DFT results

## orthorhombic TaW3(010) (space group Immm, #71), film thickness 4.5 Å
r2SCAN+rVV10 results
remark: doubtful: it includes the strain energy of another functional's geometry
γ_surf: 3.56 J/m^2

## orthorhombic Cs2Zn3S4 (space group Ibam, #72)
HSE06 results
theoretical largest E_g near the Fermi energy: 3.990 eV
theoretical occupied-unoccupied gap: 3.990 eV

## tetragonal TiW2Re4 (space group I4mm, #107)
MACE-MPA-0 (machine-learned potential) results
V/N: 15.3 Å³/atom

## CsRbHgTe (space group P4222)
r2SCAN+D3(BJ) results
theoretical energy gap: 2.21 eV